Q: What does GGA-PBEsol give for the orthorhombic ordered PbS$_{0.5}$Se$_{0.5}$ (010) surface (space group Fmmm) (film thickness 15.0 Å)?
A: The electron affinity χ is 3.8 eV.

Task: estimate the HSEsol result for the (100) surface of KLiZnTe2 (space group I-4m2) (4.3 Å film).
Answer: electron affinity χ 2.4 eV

Task: estimate the r²SCAN result for the monoclinic In$_{3}$AsS$_{3}$ (010) surface (space group Cm) (film thickness 8.1 Å).
Answer: electron affinity χ 4.3 eV

Q: What does r²SCAN give for the (11-20) surface of MgPbSnSe3 (space group P3m1) (8.3 Å film)?
A: The electron affinity χ is 3.3 eV.

Q: What does GGA-PBEsol give for the monoclinic Cd$_{2}$HgSe$_{2}$Te (010) surface (space group Cm) (film thickness 6.6 Å)?
A: The electron affinity χ is 4.2 eV.

Q: What does GGA-PBEsol give for the (11-20) surface of RbLi2InCl6 (space group R-3) (9.6 Å film)?
A: The electron affinity χ is 4.0 eV.

Q: What does vdW-DF3-opt1 give for the orthorhombic Ca$_{2}$CdBi$_{2}$ (100) surface (space group Cmc2$_{1}$) (film thickness 9.5 Å)?
A: The electron affinity χ is 3.8 eV.

Q: What does TASK give for the orthorhombic Al$_{3}$As$_{2}$Sb (100) surface (space group Pmn2$_{1}$) (film thickness 12.4 Å)?
A: The electron affinity χ is 3.8 eV.

Task: estimate the PBEsol+D3(BJ) result for the (11-20) surface of BaSrSeTe (space group R3m) (9.3 Å film).
Answer: electron affinity χ 2.4 eV

Task: estimate the HSE result for the monoclinic BiSO$_{3}$F (100) surface (space group P2$_{1}$/m) (film thickness 9.1 Å).
Answer: electron affinity χ 2.6 eV

As measured, TiO2 (phase not stated) has an electron affinity of 3.9 eV.
Q: What does SCAN give for the orthorhombic titanium(IV) oxide (001) surface (space group Pnma) (film thickness 18.1 Å)?
A: The electron affinity χ is 3.9 eV.

Q: What does HISS give for the (100) surface of Cd2Zn3SSe4 (space group C2) (9.1 Å film)?
A: The electron affinity χ is 4.1 eV.

Q: What does r²SCAN give for the tetragonal magnesium selenate (100) surface (space group I$\bar{4}$) (film thickness 8.1 Å)?
A: The electron affinity χ is 4.4 eV.

Q: What does LAK give for the (11-20) surface of Rb2MgFeH6 (space group P-3m1) (11.9 Å film)?
A: The electron affinity χ is 1.5 eV.

Task: estimate the r²SCAN result for the orthorhombic BaHOCl (010) surface (space group Pnma) (film thickness 9.5 Å).
Answer: electron affinity χ 0.7 eV

Q: What does HSE give for the (110) surface of RbSb2 (space group C2/m) (4.0 Å film) (remark: doubtful: the k-mesh, or the interpolation on it, may be too coarse)?
A: The electron affinity χ is 3.3 eV.

Task: estimate the GGA-PBEsol result for the monoclinic InAl$_{5}$As$_{6}$ (100) surface (space group C2) (film thickness 12.2 Å).
Answer: electron affinity χ 4.3 eV

Task: estimate the optB88-vdW result for the (100) surface of SrO3 (space group Aea2) (11.7 Å film).
Answer: electron affinity χ 1.8 eV

Q: What does r²SCAN+D3(BJ) give for a free-standing 2D crystal of rhombohedral titanium(II) chloride (space group R3m) (1-layer slab)?
A: The electron affinity χ is 3.3 eV.

Q: What does r²SCAN+D3(BJ) give for a sheet of Ca2HgBr6 (space group C2/m) (4 layers)?
A: The electron affinity χ is 5.0 eV.

Task: estimate the r²SCAN result for the tetragonal ordered Mg$_{0.5}$Zn$_{0.5}$O (100) surface (space group P4/nmm) (film thickness 7.5 Å).
Answer: electron affinity χ 3.5 eV

Task: estimate the HSE result for a neutral sulfur monovacancy in a sheet of ordered GaTe$_{0.5}$S$_{0.5}$ (32-atom supercell).
Answer: electron affinity χ 4.4 eV

Q: What does r²SCAN+rVV10 give for the monoclinic dilead trioxide (001) surface (space group P2$_{1}$/c) (film thickness 7.2 Å)?
A: The electron affinity χ is 4.4 eV.

Q: What does rev-vdW-DF2 give for a free-standing 2D crystal of triclinic PdSeICl (space group P$\bar{1}$) (2 monolayers) (remark: doubtful: the cells may differ in a second way, such as a distortion that only some of them made, so their differences needn't come from the stated change)?
A: The electron affinity χ is 5.2 eV.